Compound; Symmetry; System; Theory; Resistivity times mean free path, ρλ (in the basal plane) [10⁻¹⁶ Ω m²]; Resistivity times mean free path, ρλ (along c) [10⁻¹⁶ Ω m²]
HfZrGe2; R-3m; on the lattice of HfTiGe2; r2SCAN meta-GGA; 37.65; 29.42